{"compound": "trigonal CaGeMoO₆", "space_group": "P312", "system": "on the lattice of SrGeMoO6", "method": "rVV10", "remark": "doubtful", "hole effective mass (harmonic mean over directions) [m₀]": 2.827}
{"compound": "cubic zirconium oxide sulfide", "system": "+0.75% biaxial strain in the (001) plane", "method": "DFT (PBEsol)", "hole effective mass (harmonic mean over directions) [m₀]": 0.635, "total energy per atom referenced to zero strain [meV atom⁻¹]": 0.997, "direction-averaged in-plane stress σip (positive for tension) [GPa]": 1.539}
{"compound": "orthorhombic Li₄CaB₂O₆", "space_group": "Pnnm", "system": "+1.5% biaxial strain in the (100) plane", "method": "DFT (PBE)", "remark": "doubtful", "hole effective mass (harmonic mean over directions) [m₀]": 4.746}
{"compound": "trigonal Sc₂InN₃", "space_group": "P3̄m1", "method": "DFT (PBEsol)", "hole effective mass (harmonic mean over directions) [m₀]": 0.405}
{"compound": "SnSi4Ge5", "space_group": "I-4m2", "system": "+2% uniaxial strain along [001]", "method": "DFT (PBEsol)", "remark": "doubtful: the gap is so narrow that the bands may be inverted", "hole effective mass (harmonic mean over directions) [m₀]": 0.103}
{"compound": "3R-MoSSe", "space_group": "R3m", "system": "-1% uniaxial strain along [11-20]", "method": "GFN1-xTB (tight binding)", "hole effective mass (harmonic mean over directions) [m₀]": 1.159, "total energy per atom referenced to zero strain [meV atom⁻¹]": 0.749, "σ_uniaxial (tensile > 0) [GPa]": -1.323}
{"compound": "trigonal ScInN₂", "space_group": "P3m1", "method": "DFT (r2SCAN)", "remark": "doubtful", "hole effective mass (harmonic mean over directions) [m₀]": 0.574}
{"compound": "tetragonal BaCaHf₂O₆", "space_group": "P4/mmm", "method": "WC", "remark": "doubtful", "hole effective mass (harmonic mean over directions) [m₀]": 1.235}
{"compound": "orthorhombic Na₂TaNbO₆", "space_group": "Pmm2", "method": "SCAN", "remark": "doubtful", "hole effective mass (harmonic mean over directions) [m₀]": 1.588}
{"compound": "orthorhombic Cs₂Ni₃P₂I₂", "space_group": "Fmm2", "method": "DFT-LDA", "hole effective mass (harmonic mean over directions) [m₀]": 3.147}
{"compound": "trigonal ScAl₃B₂N₆", "space_group": "P3m1", "method": "DFT (PBE)", "hole effective mass (harmonic mean over directions) [m₀]": 0.810}
{"compound": "tetragonal Ca₂TiSnO₆", "space_group": "P4/mmm", "method": "optB88-vdW", "hole effective mass (harmonic mean over directions) [m₀]": 1.191}
{"compound": "monoclinic Y₂GeSiO₇", "space_group": "Cm", "method": "DFT (PBEsol)", "hole effective mass (harmonic mean over directions) [m₀]": 2.857}
{"compound": "B3 aluminum monophosphide", "system": "-0.8% biaxial strain in the (110) plane", "method": "GLLB-SC", "hole effective mass (harmonic mean over directions) [m₀]": 0.392}
{"compound": "orthorhombic AgCdVO₄", "space_group": "Pnma", "system": "-3.6% uniaxial strain along [001], other dimensions held", "method": "LAK", "hole effective mass (harmonic mean over directions) [m₀]": 1.922}
{"compound": "tetragonal HfZr₂TiO₈", "space_group": "P4̄2m", "method": "SCAN", "remark": "doubtful", "hole effective mass (harmonic mean over directions) [m₀]": 2.442}
{"compound": "rhombohedral Cd₂Zn₃SeTe₄", "space_group": "R3m", "system": "-1.6% uniaxial strain along [1-100]", "method": "DFT-LDA", "hole effective mass (harmonic mean over directions) [m₀]": 0.199}
{"compound": "tetragonal GaAl₆Sb₇", "space_group": "I4̄m2", "system": "-0.5% biaxial strain in the (001) plane", "method": "DFT (PBEsol)", "hole effective mass (harmonic mean over directions) [m₀]": 0.157, "total energy per atom referenced to zero strain [meV atom⁻¹]": 0.386, "direction-averaged in-plane stress σip (positive for tension) [GPa]": -0.411}
{"compound": "Li2TaNbO6", "space_group": "R-3", "system": "+2% biaxial strain in the (0001) plane", "method": "DFT (PBE)", "hole effective mass (harmonic mean over directions) [m₀]": 1.951, "total energy per atom referenced to zero strain [meV atom⁻¹]": 5.791, "direction-averaged in-plane stress σip (positive for tension) [GPa]": 4.556}
{"compound": "K3TaO8", "space_group": "I-42m", "system": "+1.5% biaxial strain in the (001) plane", "method": "DFT (r2SCAN)", "remark": "doubtful: two programs disagree under PBEsol", "hole effective mass (harmonic mean over directions) [m₀]": 4.088}
{"compound": "K4AlTaCl12", "space_group": "R-3m", "system": "+1.6% biaxial strain in the (10-10) plane", "method": "AM05", "hole effective mass (harmonic mean over directions) [m₀]": 2.091}
{"compound": "Si5GeN8", "space_group": "Pm", "method": "GFN1-xTB (tight binding)", "hole effective mass (harmonic mean over directions) [m₀]": 1.849}
{"compound": "rhombohedral ScLa₂InO₆", "space_group": "R3", "method": "DFT (PBEsol)", "remark": "doubtful", "hole effective mass (harmonic mean over directions) [m₀]": 1.629}
{"compound": "SnF4", "space_group": "I4/mmm", "system": "+1.6% biaxial strain in the (001) plane, other dimensions held", "method": "rev-vdW-DF2", "remark": "doubtful", "hole effective mass (harmonic mean over directions) [m₀]": 3.348}
{"compound": "CdLaScO4", "space_group": "I4mm", "method": "SCAN", "hole effective mass (harmonic mean over directions) [m₀]": 1.157}
{"compound": "germanium(II) selenide", "system": "isolated sheet, -1.6% uniaxial strain in its plane, at right angles to a shortest lattice vector", "method": "DFT (PBE)", "hole effective mass (harmonic mean over directions) [m₀]": 0.280, "total energy per atom referenced to zero strain [meV atom⁻¹]": 1.525, "2D uniaxial stress σ (positive in tension) [N/m]": -0.535}
{"compound": "rhombohedral BaCaF₂Cl₂", "space_group": "R3̄m", "system": "at 4 GPa", "method": "DFT (PBE)", "hole effective mass (harmonic mean over directions) [m₀]": 3.362}
{"compound": "trigonal CdZn₃S₄", "space_group": "P3m1", "system": "-1.5% biaxial strain in the (0001) plane", "method": "DFT (PBEsol)", "hole effective mass (harmonic mean over directions) [m₀]": 0.553, "total energy per atom referenced to zero strain [meV atom⁻¹]": 4.328, "direction-averaged in-plane stress σip (positive for tension) [GPa]": -2.082}
{"compound": "BiSb₃Te₆", "system": "isolated sheet, +1.5% biaxial strain in its plane", "method": "PBEsol+D3(BJ)", "remark": "doubtful", "hole effective mass (harmonic mean over directions) [m₀]": 0.552}
{"compound": "monoclinic Sn₃GeO₄", "space_group": "Cm", "method": "rev-vdW-DF2", "remark": "doubtful: the cell's symmetry or starting geometry may have kept it from a lower structure", "hole effective mass (harmonic mean over directions) [m₀]": 1.000}
{"compound": "tetragonal CaBaSn₂O₆", "space_group": "P4/mmm", "method": "DFT (r2SCAN)", "remark": "doubtful", "hole effective mass (harmonic mean over directions) [m₀]": 1.931}
{"compound": "Ga3AlP3As", "space_group": "Cm", "method": "DFT (PBEsol)", "hole effective mass (harmonic mean over directions) [m₀]": 0.203}